Calculated properties

When CaZn2O3 [No. 36] is calculated with r2SCAN, the modulus of rigidity is 29 GPa and the E-modulus is 81 GPa.

We ran Boltzmann equation in r2SCAN, with O's mass set to 64 on Y2O2(O2) [No. 12] (temperature: 300, mass of: O, mass: 64.0) and found that its directionally averaged κ_L at 300 K from the r2SCAN phonon BTE with one element's mass altered is 12.47 W/(m·K), its phonon thermal conductivity κ_ph in the highest-κ direction at 300 K, from the Boltzmann equation with r2SCAN and a modified mass for one element is 13.69 W/(m·K), its lattice thermal conductivity along the least conductive direction at 300 K (BTE, r2SCAN, one element's atomic mass modified) is 11.68 W/(m·K), its ratio of κ_ph along the most conductive direction to that along the least conductive at 300 K with one element assigned a different mass (Boltzmann transport, r²SCAN meta-GGA) is 1.17, its isotopically pure average lattice thermal conductivity at 300 K (r2SCAN, BTE, one element's mass changed) is 12.49 W/(m·K) and its mean phonon Γ/ω at 300 K (r2SCAN BTE, atomic mass of one species altered) is 1.02 %.

When the (001) Sr6Nb2O11 surface [No. 1] is calculated with r2SCAN+rVV10 (remark: may be polar), the surface energy γ is 1.4 J/m2.

When Tb2CTe [No. 194] is calculated with r2SCAN (remark: 4f levels left out), the calculated band gap E_g is 0.0 eV.

We ran r2SCAN+rVV10 on the (01-11) In2Se surface [No. 164] and found that its surface energy γ is 0.4 J/m2.

When Sc2MgN [No. 59] is calculated with r2SCAN, the proportion of the positive part of the thermal expansion coefficient α at 300 K cancelled by phonons with Grüneisen parameter γ < 0, from the r2SCAN functional is 0.00 % and the mean linear thermal expansion coefficient at 300 K within the full quasi-harmonic approximation (r2SCAN) is 10.7 ppm/°C.

When Mg2Zr3O8 [No. 186] is calculated with r2SCANh (remark: without LO-TO splitting), the highest phonon wavenumber at q = 0 (without LO–TO splitting) is 682 cm^-1.

We ran HSE06 on AuSbS [No. 62] (remark: without spin-orbit coupling) and found that its calculated band gap E_g is 0.0 eV.

When LiAlTe2 [No. 122] is calculated with r2SCAN+rVV10, the highest piezoelectric coupling k² for thickness-longitudinal vibration is 0.1 %, the piezoelectric charge coefficient d_33 along the direction of its maximum is 2.0 pC/N, the highest longitudinal piezoelectric stress constant is 0.07 C m⁻², the maximum e31,f is 0.09 C m⁻², the g_33,max is 30.1 mV m/N and the highest thin-film figure of merit for energy harvesting (e31,f²/ε) is 0.1 GPa.

We ran r2SCAN on Zn2GeS4 [No. 82] and found that its modulus of rigidity is 31 GPa and its E-modulus is 77 GPa.

We ran r2SCAN on FeRh5Ga4 [No. 123] and found that its highest magnetic moment on any atom is 3.40 μB, its net magnetization is 0.00 T, its Fermi-level spin polarization magnitude is 0.00 % and its energy change from FM to the most stable non-FM ordering is -6 meV per magnetic atom.

We ran an optimally tuned hybrid (PBE-based) on BaSi6N8 [No. 44] and found that its tuned short-range Fock exchange fraction α is 26.3 % and its ⟨r²⟩ − ⟨r⟩² of the Wannier function used for tuning is 1.66 Å².